With DFT (r2SCAN), we obtain for slip by 1/2[1-10] on (110) in zinc(II) selenide (space group F-43m) (remark: not checked against measurements; the true top may lie between two points) an unstable stacking fault energy γ_usf with in-plane relaxation also allowed of 775 mJ/m² and a fractional slip displacement at the energy maximum, with lateral as well as normal relaxation of 0.5.

With PBEsol on r2SCAN geometries, we obtain for slip by 1/2[110] on (001) in aluminum antimonide (space group F-43m) (cut between adjacent atomic planes with a spacing of 1.54 Å) (remark: not checked against measurements) a γ_usf with in-plane atomic positions held fixed and relaxation along the plane normal of 1461 mJ/m².

With HSE06 on r2SCAN geometries, we obtain for slip by 1/3[1-100] on (0001) in silicon carbide (space group P63mc) (6H polytype, glide set) (remark: not checked against measurements) a γ_usf with in-plane atomic positions held fixed and relaxation along the plane normal of 3178 mJ/m² and a generalised stacking fault energy at complete slip, with relaxation restricted to the normal direction of 2.0 mJ/m².